Computed values

Crystal & Space group & Case & Method & Remark & Result \\
\hline
the gas-phase dissociative electron attachment e⁻ + V(OH)3 → V(OH)2 + OH⁻ & - & - & r²SCAN-D4//ωB97X-D3(BJ) & not checked against measurements & thermochemical threshold E$_{th}$(0 K) 2.44 eV \\
α-Al$_2$O$_3$ & - & aluminum-site sodium, in its lowest form at each charge & HSE06 & the supercell may bias an open shell's anisotropy; not checked against measurements & minimum eigenvalue of the elastic dipole tensor P(q = -1), electron chemical potential at the VBM (positive for a defect that expands the host) 9.9 eV; intermediate principal value of the elastic dipole tensor (positive = expansive) for charge state -1, Fermi level at the VBM 15.7 eV; maximum principal elastic dipole, charge -1, E$_F$ − E$_{VBM}$ = 0 (positive for expansion) 20.7 eV \\
amorphous In-Ga mixed oxide with a molar In-to-Ga ratio of 3:1 & - & O atom (bonded to 4 Ga at 1.91 to 2.05 Å), defect-free, quenched sample 1 & r²SCAN with semicore states & such values missed their lab check; a learned potential made the glass & nuclear quadrupole coupling constant C_Q of ¹⁷O 2.65 MHz \\
o-HfO$_2$ & No. 29 & hydrogen–fluorine defect pair ($\mathrm{H_{i}}$–$\mathrm{F_{O}}$), charge 0, at a 3-fold site of O, C1 symmetry, local vibrational mode: the 2nd highest of 3 & HSE06 at r²SCAN's lattice & - & harmonic wavenumber ν̃ 1256 cm⁻¹ \\
wurtzite AlN with Zn on 4.17% of the cation sites and Si on 4.17% of the cation sites & - & stress-free, one quasi-random Al44Zn2Si2N48 cell & PBEsol & the same calculation in r2SCAN+rVV10 missed its lab check & ordinary component of the high-frequency dielectric tensor, E ⊥ c 4.61; ε$_∞$,∥ 4.84 \\
an isolated pair of neutral La and Os atoms & - & lowest electronic state found, relative to the separate atoms & scalar-relativistic ωB97M-V & not checked against measurements; lacks spin-orbit coupling, which matters here & pair potential V(r) at r = 1.1 Å 193.1 eV; pair potential V(r) at r = 1.2 Å 117.4 eV; pair potential V(r) at r = 1.3 Å 70.34 eV; pair potential V(r) at r = 1.4 Å 40.86 eV; pair potential V(r) at r = 1.5 Å 22.29 eV; pair potential V(r) at r = 1.6 Å 10.68 eV \\
LaPt & Cmcm & (001) top surface, current in that plane and perpendicular to [100], single crystal with fully diffuse surfaces & r²SCAN + a Boltzmann size-effect model & not checked against measurements; its bulk resistivity comes from a calculation that missed its lab check & resistivity at 295 K for a film thickness of 5 nm 45.9 micro-ohm cm; resistivity at 295 K for a film thickness of 10 nm 35.3 micro-ohm cm; resistivity at 295 K for a film thickness of 20 nm 29.8 micro-ohm cm \\
the gas-phase dissociative ionization e⁻ + BH(NH2) → B(NH2) + H⁺ + 2 e⁻ & - & - & PBE0-D3(BJ)//ωB97X-D3(BJ) & not checked against measurements & thermochemical threshold E$_{th}$(0 K) 16.78 eV \\